First-principles data

Q: What does PET-OMAD-S (machine-learned potential) give for Sn2SSe in R-3m (R-3m order with 38% unlike pairs)?
A: The relative energy vs. the R-3m ordering with 12% heteroatomic pairs is 0.213 meV per atom.